Simulation summary

HfTiC2 (space group R-3m), (11-20) surface, 9.4 Å film | LDA | electronic density of states near the Fermi level (within about 0.2 eV) 0.371 states/eV per atom
B2 YAu (110), 10.2 Å slab | revPBE | electronic density of states near the Fermi level (within about 0.2 eV) 0.785 states/eV per atom
cubic CoFe (110) (space group No. 221), 6.0 Å slab | PBEsol | electronic density of states near the Fermi level (within about 0.2 eV) 0.742 states/eV per atom | spin polarisation of the electronic states near the Fermi level -57.86 % | maximum spin magnetic moment on a single atom 2.812 Bohr magnetons
NiAs-type CrSb (space group P63/mmc), (11-20) surface, 7.9 Å film | LDA | electronic density of states near the Fermi level (within about 0.2 eV) 0.585 states/eV per atom | spin polarisation of the electronic states near the Fermi level 57.88 % | maximum spin magnetic moment on a single atom 3.698 Bohr magnetons
tetragonal HfSnSe4 (001) (space group No. 88), 3.4 Å slab | PBE (remark: doubtful) | electronic density of states near the Fermi level (within about 0.2 eV) 0.787 states/eV per atom
orthorhombic SnSi2 (space group No. 74) | PBE (remark: doubtful) | electronic density of states near the Fermi level (within about 0.2 eV) 0.127 states/eV per atom
ThCd3, slab model of the (0001) surface, about 10 Å thick, with silver in place of the outermost cadmium | PBEsol (remark: doubtful) | electronic density of states near the Fermi level (within about 0.2 eV) 0.884 states/eV per atom
cubic palladium (Pd) (space group No. 225) | r2SCAN (remark: doubtful: the average over energy may be far from the value at the Fermi level itself, and can even change the other way) | electronic density of states near the Fermi level (within about 0.2 eV) 2.002 states/eV per atom
6R-tantalum disulphide, isolated sheet, 4-layer stack | PBEsol | electronic density of states near the Fermi level (within about 0.2 eV) 0.576 states/eV per atom
rock-salt TiN (space group Fm-3m) | LDA | electronic density of states near the Fermi level (within about 0.2 eV) 0.393 states/eV per atom | Fermi-surface average of vF 7.463 10⁵ m/s
EuGe2-type barium silicide (11-20), 12.2 Å slab | LDA | electronic density of states near the Fermi level (within about 0.2 eV) 0.324 states/eV per atom
rock-salt scandium monobismuthide (001), 12.0 Å slab | PBE | electronic density of states near the Fermi level (within about 0.2 eV) 0.201 states/eV per atom
orthorhombic Ag3Cd (space group No. 58) | PBEsol | electronic density of states near the Fermi level (within about 0.2 eV) 0.269 states/eV per atom
NiSe (space group P4/nmm), sheet, 4 layers | LDA | electronic density of states near the Fermi level (within about 0.2 eV) 1.149 states/eV per atom
NbMnP (space group Pnma), (010) surface, 3.6 Å film | PBEsol | electronic density of states near the Fermi level (within about 0.2 eV) 0.866 states/eV per atom | spin polarisation of the electronic states near the Fermi level 9.03 % | maximum spin magnetic moment on a single atom 1.530 Bohr magnetons
monoclinic HfSnS2Se2 (space group No. 10) | rev-vdW-DF2 | electronic density of states near the Fermi level (within about 0.2 eV) 0.208 states/eV per atom
cubic FeCo3 (space group No. 221) | PBEsol | electronic density of states near the Fermi level (within about 0.2 eV) 1.112 states/eV per atom | Fermi-surface average of vF 2.917 10⁵ m/s | spin polarisation of the electronic states near the Fermi level -54.14 % | maximum spin magnetic moment on a single atom 2.484 Bohr magnetons
tetragonal dicobalt boride (Co2B) (space group No. 140), (101) slab, 4.8 Å slab | PBE | electronic density of states near the Fermi level (within about 0.2 eV) 1.255 states/eV per atom | spin polarisation of the electronic states near the Fermi level -64.76 % | maximum spin magnetic moment on a single atom 1.195 Bohr magnetons
Fe (space group Fm-3m), (111) surface, 21.6 Å film | PBEsol (remark: doubtful) | electronic density of states near the Fermi level (within about 0.2 eV) 1.768 states/eV per atom
orthorhombic NbMo5 (010) (space group No. 65), 4.5 Å slab | PBEsol | electronic density of states near the Fermi level (within about 0.2 eV) 1.047 states/eV per atom
tetragonal NaPb (110) (space group No. 123), 4.8 Å slab | PBE | electronic density of states near the Fermi level (within about 0.2 eV) 0.757 states/eV per atom
rhombohedral NaMoO2 (11-20) (space group No. 166), 8.5 Å slab | r2SCAN | electronic density of states near the Fermi level (within about 0.2 eV) 0.327 states/eV per atom
orthorhombic LuLaTe6 (space group No. 38), isolated sheet, 2-layer stack | vdW-DF-C09 (remark: doubtful) | electronic density of states near the Fermi level (within about 0.2 eV) 0.263 states/eV per atom
orthorhombic RuMnO4 (010) (space group No. 65), 6.4 Å slab | PBE (remark: doubtful) | electronic density of states near the Fermi level (within about 0.2 eV) 0.422 states/eV per atom | spin polarisation of the electronic states near the Fermi level 40.91 % | maximum spin magnetic moment on a single atom 2.665 Bohr magnetons